Simulation summary

* WMoO6 in P21, +1.5% uniaxial strain along [100]: r2SCAN average volume per atom 13.8 Å^3/atom